Calculated properties

Formula, Symmetry, System, Theory, Remark, Result
amorphous phase of InGaZnO4 (270 K/ps quench), -, "Zn atom (bonded to 4 O; 3.79 Å from the defect) at interstitial H (charge -1; as a hydroxyl; nearest metals Ga at 2.6 Å, Zn at 2.6 Å, Ga at 2.7 Å, Zn at 2.7 Å and In at 3.0 Å)", r²SCAN, "not checked against measurements; a learned potential made the glass; it may ionize in a larger cell; metals trap two of the electrons, and in HSE06 such forms are almost never as stable as charge +1; includes a lasting rearrangement of the glass; without the cell's charged background, about 0.2 eV higher per unit of positive charge; with the core hole its sign may differ", "initial-state chemical shift of the Zn 1s binding energy from its mean in the defect-free film 0.27 eV; Zn 1s binding energy shift without final-state effects, relative to the same atom in the absence of the defect -0.23 eV"
solid Cr(C8H10)(CO)3 (C8H10 has SMILES Cc1cccc(C)c1), -, "molecular crystal, space group P21/m, 2 formula units per primitive cell", r2SCAN-D4//rev-vdW-DF2, "the same calculation in rev-vdW-DF2 missed its lab check on differences between like compounds; melting and decomposition are ignored; this method overstates metal-organics' vapor pressures, on average over tenfold", base-10 logarithm of the vapor pressure in Pa at 25 °C -1.0; base-10 logarithm of the vapor pressure in Pa at 50 °C 0.3; base-10 logarithm of the vapor pressure in Pa at 100 °C 2.4; base-10 logarithm of the vapor pressure in Pa at 150 °C 4.0; temperature giving 1 Torr saturation vapor pressure over the solid 366 K
zinc-blende GaP, F-43m, "sulfur incorporated on the phosphorus sublattice, [defect] = 1×10²⁰ cm⁻³, q = +1, ignoring scattering from mobile carriers", PBEsol (partly with r2SCAN force constants) + T-matrix and Boltzmann transport, the same calculation in r2SCAN missed its lab check on dopants that give free carriers; the defect's scattering is probably a little low, "kL (T = 300 K, boundary scattering length 20 nm) 7.50 W m-1 K-1; kL (T = 300 K, boundary scattering length 100 nm) 18.9 W m-1 K-1; kL (T = 300 K, boundary scattering length 1000 nm) 45.1 W m-1 K-1"
the gas-phase reaction Sr(MeCp)2 → Sr(MeCp) + MeCp, -, -, a collision-limit estimate on ωB97M-V//PBE0-D3(BJ), not checked against measurements, upper limit of log10 k∞ (k∞ in s⁻¹) at 200 °C -20.8; upper limit of log10 k∞ (k∞ in s⁻¹) at 300 °C -13.7; upper limit of log10 k∞ (k∞ in s⁻¹) at 400 °C -8.7
gas-phase dissociative electron attachment e⁻ + GaMeCl → GaCl + CH3⁻, -, -, ωB97M-V//ωB97X-D3(BJ), not checked against measurements, thermodynamic threshold energy at 0 K 0.75 eV
single Ga vacancy in a freestanding GaTe monolayer, -, -, HSE, not checked against measurements, "ΔHf (neutral, Δμ_Ga = 0, bulk Ga reference) 2.42 eV; zero-charge formation energy in Ga-rich growth conditions 2.42 eV; zero-charge formation energy in Te-rich growth conditions 1.49 eV"
third transition state in the aqueous cleavage of the Si-N bond of SiCl(OH)2-NHSiH3 (a cluster model of nitride with leftover Cl) by HF, -, "3 further explicit waters, etchant at 1 mol/L, associative path; at this point: Si-N breaks", ωB97M-V/SMD//B3LYP-D4, -, Wiberg index of the scissile Si–N bond to the leaving group 0.22; q_IAO(central Si) 1.79 e; leaving-nitrogen IAO charge -0.97 e
elementary step SiCl3CH3* + * → SiCl2CH3* + Cl* on TaSi2(10-12) with Si termination, -, -, harmonic transition-state theory on optB88-vdW//rev-vdW-DF2, the same calculation in rev-vdW-DF2 missed its lab check on barriers, "log₁₀ of the forward rate constant kf (s⁻¹) at 200 °C 5.5; log₁₀ of the forward rate constant kf (s⁻¹) at 300 °C 6.7; log₁₀ of the forward rate constant kf (s⁻¹) at 400 °C 7.5; log₁₀(k_−1/s⁻¹), reverse step, per site with θ = 1 for each reacting adsorbate, T = 300 °C 0.9; log10 of the reaction probability per incident gas molecule at 300 °C -5.1"
an O vacancy near the interface of amorphous HfO2 on amorphous SiO2, -, "2.7 Å into the amorphous HfO2 from interface 1, at a site bonded to 3 Hf, Fermi level at the VBM of amorphous HfO2, against O2 molecules", HISS, one site in one model; includes a wider rearrangement of the stack; not converged with the cell's size; a lower structure may be missing; not checked against measurements, E_form(q = +2) -2.71 eV
amorphous oxide of Ga and Zn in the atomic ratio 5:1, -, "Ga atom (neighbours O at 1.84, 1.85, 1.88 and 1.94 Å; nearest metal Ga at 2.69 Å; 4.61 Å from the defect) at an O vacancy (charge +1; the missing O was bonded to 3 Ga; nearest metals Ga at 2.0 Å, Ga at 2.4 Å, Ga at 2.5 Å, Ga at 3.1 Å and Zn at 3.5 Å)", HSE06 on r2SCAN geometries, a learned potential made the glass; this form is never the stable one in HSE06, s-channel spin population in the atom's projector augmented-wave sphere 0.004 electrons; spin-up minus spin-down p occupancy of the atom's PAW sphere 0.002 electrons; net spin of d character in the atom's projector augmented-wave sphere 0.001 electrons
Cu at the Σ5 (310)[001] symmetric tilt grain boundary in bcc Mo, -, "substituting for Mo, 6.37 solute atoms per nm²", PBEsol + Landauer transport, the same calculation in r2SCAN missed its lab check on pure metals' clean boundaries; the solute changed the boundary's structure; may not be converged, ΔγGB (specific resistance change from the clean GB) 0.266 fΩ m²; Sharvin-corrected specific resistance 0.904 fΩ m²; mean electron reflectivity 53.3 %; G/A (Landauer) 0.5902 ×10¹⁵ S/m²
ScCl3* dissociation to ScCl2* and Cl* on the Al/Sc-terminated Al3Sc(111) surface with 10.3 preadsorbed Sc atoms per nm², -, periodic surface cell of 1.16 square nanometres, r2SCAN+rVV10//rev-vdW-DF2, the same calculation in rev-vdW-DF2 missed its lab check on clean surfaces' barriers, "TS energy vs. gas-phase reactant -4.11 eV; ETS(covered) − ETS(clean), both relative to the gas phase -1.72 eV"
4H-SiC, -, "barium incorporated on the silicon sublattice, substitutional site 2a, coordination number 4 with C ligands, mean bond length at the site 1.88 Å", HSE, the host's gap may be too narrow, charge-state transition level (2+/+) referenced to the VBM 0.53 eV; charge-state transition level (2+/+) under the CBM 2.61 eV; charge-state transition level (+/0) referenced to the VBM 1.08 eV; charge-state transition level (+/0) under the CBM 2.06 eV; charge-state transition level (0/-) referenced to the VBM 1.45 eV; charge-state transition level (0/-) under the CBM 1.69 eV
monoclinic HfO2, P2_1/c, "molybdenum incorporated on the hafnium sublattice, charge -3, spin 1/2, about C1 symmetry, nucleus: O with 2 Hf at 1.99 to 2.08 Å and 1 Mo at 2.21 Å, 2.21 Å from the atom with the most spin", r2SCAN on HSE06 geometries, this charge is never the stable one, electric quadrupole interaction constant eQV_zz/h of O-17 -1.80 MHz; Voronoi spin population of the atom 0.018 electrons
tetragonal (P42/nmc) ZrO2 with uncompensated O vacancies on 3.12% of the O sites, -, "no applied stress or strain, modeled with a Zr32O62 cell", r²SCAN, not checked against measurements, shortest pseudocubic lattice parameter 5.087 Å; middle pseudocubic lattice parameter 5.087 Å; longest pseudocubic axis 5.213 Å
gaseous PO2H, -, name: hydridodioxophosphorus, ωB97X-D3(BJ), -, zero-point energy correction 0.456 eV
the aqueous equilibrium [Ru(NH2OH)(H2O)5]²⁺ + NH2OH ⇌ [Ru(NH2OH)2(H2O)4]²⁺ + H2O, -, "ligand, in any protonation state: hydroxylamine", ωB97M-V/SMD//B3LYP-D4 with 12 explicit outer waters, this method missed its lab check; the method's mean absolute error on like measurements is 1.8 log units, common logarithm of the equilibrium binding constant at 25 °C 7.2; standard Gibbs free energy of reaction at 25 °C -41.3 kJ mol⁻¹
N at the coincidence interface of Ru(0001) with N-terminated WC-type TaN(0001), -, "one solute atom per 1.01 nm², matched at 16:13 surface cells, rotated by 13.9°, TaN strained by 2.2% and 2.2%", r²SCAN, "not checked against measurements; an idealized interface, with no sites tried inside the TaN", "solute trapping energy at the most stable trap site relative to an interstitial site in bulk Ru, negative if trapped -0.78 eV"
bare W(110), -, "reaction Hf(NMe2)4 → C8H23HfN4* + H* (by C-H scission; Hf(NMe2)4 = tetrakis(dimethylamido)hafnium) at a full inhibitor layer of benzaldehyde (bound by benzaldehyde → C7H5O* + ½ H2; 2.0 per nm²), 1.48 nm² cell, gas at 10 Pa", transition-state theory on optB88-vdW//r2SCAN+rVV10, not checked against measurements; with estimated vibrations, "activation energy for reaction out of the adsorbed state from the Arrhenius equation at 250 °C 0.54 eV; log10 of the first-order rate constant for reaction of the adsorbed species, in s⁻¹, at 250 °C 7.9; decadic logarithm of the reverse reaction rate constant, k in s⁻¹, at 250 °C 3.6; base-10 logarithm of the reactive sticking coefficient, 250 °C -5.9"
gas-phase reaction GeH3(nPr) → GeH2 + C3H8, -, -, ωB97M-V//PBE0-D3(BJ), not checked against measurements, "reaction enthalpy change, ΔH_rxn (298 K) 125.6 kJ mol⁻¹; ΔG (298 K, 1 bar) 81 kJ mol⁻¹; ΔG (500 K, 1 bar) 51 kJ mol⁻¹; ΔG (700 K, 1 bar) 21 kJ mol⁻¹"
gas-phase dissociation MgEtCl → MgCl + C2H5, -, -, CCSD(T)//ωB97X-D3(BJ), not checked against measurements, bond cleavage energy at 0 K 2.45 eV
"dehydrated surface of amorphous SiO2 bearing strained, exposed Si centers and 1.4 free OH groups per square nanometer", -, "MoO2Cl2 adsorbed on a full inhibitor layer of (dimethylamino)trimethylsilane (bound by SiMe3(NMe2) → SiC3H9* + C2H6N*; 0.7 per nm²), at a gas pressure of 10 Pa, in a 1.45 nm² simulation cell", transition-state theory on HSE06-D3(BJ)//r2SCAN+rVV10, not checked against measurements; one patch of a glass that a learned potential made; the slab has a lower form; with estimated vibrations, "log10 θeq of the intact molecule at 400 °C, neglecting reactions -5.7"
"amorphous WO3 with an OH density of 4.1 nm⁻², as a model of native W oxide", -, "trichloro(cyclopentadienyl)hafnium adsorbed, at a gas pressure of 10 Pa, in a 1.46 nm² simulation cell", transition-state theory on rev-vdW-DF2//r2SCAN+rVV10, not checked against measurements; one patch of a glass that a learned potential made, "log10 θeq of the intact molecule at 250 °C, neglecting reactions -5.5"
H:InP(001)-2×2, -, "reaction Mg(C5H5)2(g) + H* → MgC5H5* + C5H6(g) (exchange with a surface group; the molecule's C atom bonds to the surface group's H atom, and the rest of the molecule stays on the surface) at a surface P atom, 1 H atom per dimer, A_cell = 1.39 nm²", HSE06-D3(BJ)//r2SCAN+rVV10, not checked against measurements, "activation energy from the adsorbed state 0.74 eV; apparent barrier referenced to separated reactants -0.38 eV; reverse reaction barrier relative to the adsorbed product state 0.22 eV; max(Ej − Ei) over all states i and later states j of the reaction path, including the desorbed state 1.07 eV"
"EtI adsorbed on diamond(100)-(2×1), with one H on each dimer atom", -, "not dissociated, surface concentration 0.99E14 cm-2", RPBE-D3//r2SCAN+rVV10, not checked against measurements, "adsorption energy, negative when adsorption is favourable -0.36 eV"
neutral Ti atom interacting with a neutral Kr atom in vacuum, -, "different orbitals for different spins, lowest state found", scalar-relativistic LDA, unlike r2SCAN's, net number of unpaired electrons at 0.35 Å 0.00; net number of unpaired electrons at 1 Å 0.00; net number of unpaired electrons at 1.1 Å 4; net number of unpaired electrons at 1.2 Å 2; net number of unpaired electrons at 1.3 Å 2; net number of unpaired electrons at 1.4 Å 2
cubic Rh, Fm-3m, "self-supporting film (orientation (110), thickness 1.35 nm), 10 monolayers, 300 K, transport along [001]", PBEsol + non-self-consistent spin-orbit coupling on rescaled r2SCAN geometries, not checked against measurements; functionals differ widely on its moments, width-normalised ballistic conductance for a chemical potential shift of -0.2 eV 21.6 G₀/nm; width-normalised ballistic conductance for a chemical potential shift of -0.1 eV 21.1 G₀/nm; width-normalised ballistic conductance for a chemical potential shift of +0.1 eV 23.7 G₀/nm; width-normalised ballistic conductance for a chemical potential shift of +0.2 eV 24.2 G₀/nm
fcc Cu(111) / Lu-terminated C15 Al2Lu(111) junction, -, "written bottom/top, 13:3 surface unit cells matched, mismatch strain up to 1.7%, each crystal twisted by 16° from the previous one (close-packed rows)", RPBE, the same calculation in r2SCAN missed its lab check; an idealized interface, work of adhesion of Al2Lu on Cu 2.20 J/m²
orthorhombic YPd2Si (yttrium palladium silicide), Pnma, "r2SCAN-optimized geometry, lattice parameters a > b > c", r2SCAN with spin–orbit coupling, -, ballistic conductance per unit area across the (001) plane 0.182 ×10¹⁵ S/m²; ballistic conductance per unit area across the (100) plane 0.240 ×10¹⁵ S/m²; ballistic conductance per unit area across the (010) plane 0.315 ×10¹⁵ S/m²; ballistic conductance per unit area across the (110) plane 0.272 ×10¹⁵ S/m²; ballistic conductance per unit area across the (101) plane 0.212 ×10¹⁵ S/m²; ballistic conductance per unit area across the (011) plane 0.238 ×10¹⁵ S/m²
Co(0001)-supported In3 cluster, -, "most stable cluster geometry obtained, surface reaction not included", r2SCAN+rVV10, this method missed its lab check, energy gain per atom on clustering of isolated adatoms (positive if clustering is favorable) 0.04 eV; detachment energy of one atom to an isolated adatom 0.10 eV; binding energy per atom relative to free atoms (positive = bound) 3.24 eV
"Ge(001)-(2×1):Cl surface, apart from the reacting sites", -, "reaction SiH4(g) → SiH3* + H* (dissociative adsorption) at the two atoms of one dimer (bare Ge and bare Ge), 2.56 nm² simulation cell", RPBE//r2SCAN+rVV10, r2SCAN+rVV10 missed its lab check on barriers; the adsorbed state is at another site, "activation energy from the adsorbed state 0.53 eV; ΔE‡_overall, largest rise from any state to a subsequent one 0.68 eV"
monoclinic CuAl intermetallic, C2/m, "0.2 at.% excess Cu, monoclinic angle β = 125°", PBEsol + dilute-defect thermodynamics, the same calculation in r2SCAN missed its lab check on diffusion in compounds; a lower path may exist, "Ea = E_f + Em for diffusion along [100] mediated by Al antisite-vacancy pairs at 300 °C, effective value 2.84 eV; Ea = E_f + Em for diffusion along [100] mediated by Cu antisite-vacancy pairs at 300 °C, effective value 2.31 eV"